compound  symmetry  case  method  remark  result
AlLa<sub>2</sub>O<sub>6</sub>Sc  Fm-3m, #225  -  DFT-PBEsol  -  E<sub>form</sub> -3.45 eV per atom
Zn5C2Te  P-62m  -2% biaxial strain in the (0001) plane  BLYP+D3  -  strain energy E<sub>s</sub> 8.102 meV/atom; average in-plane stress (tensile positive) -3.731 GPa
ordered InSe<sub>0.5</sub>S<sub>0.5</sub>  P-6m2, #187  P-6m2 order with 0% unlike pairs  PBE+D3(BJ)  -  energy difference ΔE with respect to the P-6m2 arrangement having 33% dissimilar-atom pairs -0.702 meV/atom
MgNi<sub>4</sub>Sn  P-6m2, #187  at 10 GPa  DFT-PBEsol  -  volume 12.2 Å3/atom
ordered MgS<sub>0.5</sub>Te<sub>0.5</sub>  P-4m2, #115  -  DFT-PBE  -  crystal density 3.064 g/cm3; mean NN distance 2.581 Å; cell length a 4.322 Å; unit cell dimension c 6.042 Å; average of the 4 shortest interatomic distances from the Mg site 2.642 Å
CRh<sub>3</sub>Y  Pm-3m, #221  +3% uniaxial strain along [111], other dimensions held  PET-OMAD-S (machine-learned potential)  -  strain energy E<sub>s</sub> 11.32 meV/atom; uniaxial stress σ (positive in tension) 8.368 GPa
BFeMo  Fmmm, #69  +3% biaxial strain in the (001) plane  DFT-PBE  -  magnetic moment per atom 0.00 Bohr magnetons per atom
BiSbSe<sub>3</sub>  -  nanosheet  PBE+D3(BJ)  -  ionization potential 5.72 eV
GeSc<sub>2</sub>Te<sub>4</sub>  -  nanosheet  optB88-vdW  -  calculated band gap E<sub>g</sub> 0.00 eV
HfZr2TiO8  Cmm2  -  DFT-PBEsol  -  calculated band gap E<sub>g</sub> 2.54 eV
Bi2FeAlO6  R3  -  revTPSS  doubtful  directionally averaged hole effective mass (harmonic mean) 4.758 mₑ
C<sub>5</sub>GeSi<sub>6</sub>  P3m1, #156  -  r²SCAN+rVV10  -  E<sub>form</sub> -0.10 eV per atom
Si-XII  -  +2% biaxial strain in the (0001) plane  PET-MAD-S 1.6 (machine-learned potential)  -  strain energy E<sub>s</sub> 8.493 meV/atom; average in-plane stress (tensile positive) 3.673 GPa
Nd<sub>2</sub>O<sub>4</sub>Zn  I4/mmm, #139  -  SevenNet-0 (machine-learned potential)  without LO-TO splitting  highest Γ-point phonon frequency 681 1/cm
B<sub>6</sub>Ba  Pm-3m, #221  -  PBE+D3(BJ)  -  lowest zone-center optical phonon frequency (negative if imaginary) 194.9 1/cm
Ba<sub>2</sub>O<sub>6</sub>TiZr  P4/mmm, #123  +2% biaxial strain in the (110) plane  DFT-PBE  -  cell length a 4.170 Å; unit cell dimension c 8.400 Å; crystal density 5.798 g/cm3; mean NN distance 2.220 Å; min. Zr–1NN distance 2.085 Å; longest Zr bond length in the first coordination shell 2.202 Å